Calculated properties

r2SCAN gives YSc2Ag2 in Cmcm, no. 63 a N_4d(EF) of Y in states/(eV·Y atom) of 1.14, a N_3d(EF) of Sc in states/(eV·Sc atom) of 1.34 and a N_4d(EF) of Ag in states/(eV·Ag atom) of 0.077. r2SCAN gives Ti6C3P in P21/m, no. 11 a main component Vzz of the EFG tensor at P of -1.74 ×10²¹ V/m² and a ηQ(P) of 0.97. r2SCAN+rVV10 predicts that La3PaS7 in Cmcm, no. 63 has an electron occupation of the 5d subshell per lanthanum atom of 1.7, an electron occupation of the 4f subshell per lanthanum atom of 0.2, a centroid of the occupied La 4f PDOS (E_VBM = 0) of -1.26 eV, an electron occupation of the 6d subshell per protactinium atom of 2.7, an electron occupation of the 5f subshell per protactinium atom of 1.7 and a centroid of the occupied Pa 5f PDOS (E_VBM = 0) of -1.54 eV. r2SCAN predicts that LuCoGa5 in P4/mmm, no. 123 has a NN Co–Ga separation of 2.43 Å, a first-neighbor distance r(Ga–Ga) of 2.55 Å and a NN Lu–Ga separation of 2.92 Å. r2SCAN predicts that BaZn5 in P6/mmm has an interband ε2 at 3 eV of 10 and an interband ε2 at 5 eV of 3.7. r2SCAN gives LaMgAu2Al2 in P-3m1, no. 164 (remark: metallic, and in good metals electrons carry most of the heat) a B/G of 2.11, a longitudinal sound velocity of 4.25 km/s, a transverse speed of sound of 2.29 km/s, a Debye velocity of 2.55 km/s, a ΘD of 276 K and a minimal lattice thermal conductivity (k_min) of 0.65 W/m·K. r2SCAN predicts that BaCu2Ag in R-3m, no. 166 has an average Bader volume per Ba atom of 30.2 Å^3, an average Bader volume per Cu atom of 19.4 Å^3 and an average Bader volume per Ag atom of 24.9 Å^3. r2SCAN predicts that BaSrHg2Pb2 in P3m1, no. 156 has a computed SOC-corrected band gap of 0.00 eV. r2SCAN predicts that AgNiTe in F-43m, no. 216 has a volume-normalised absorption cross-section of a small spherical particle in water over 400–700 nm of 14 μm²/μm³ and a volume-normalised absorption cross-section of a small spherical particle in water over 700–1350 nm of 13 μm²/μm³. r2SCAN predicts that Sc2SnP in R-3m, no. 166 has a main component Vzz of the EFG tensor at P of 0.26 ×10²¹ V/m² and a ηQ(P) of 0.00. r2SCAN gives Cu2GeSe4 in I-42m, no. 121 an unsigned quadrupole coupling constant (QCC) of Ge of 0.424 MHz, a highest pure quadrupole resonance frequency of germanium of 0.071 MHz, a main component Vzz of the EFG tensor at Se of 24.7 ×10²¹ V/m² and a ηQ(Se) of 0.20. r2SCAN predicts that SrZn2Ge2 in P4/nmm has an average net Bader charge per Sr atom of 1.39 e, an average net Bader charge per Zn atom of 0.08 e and an average net Bader charge per Ge atom of -0.77 e.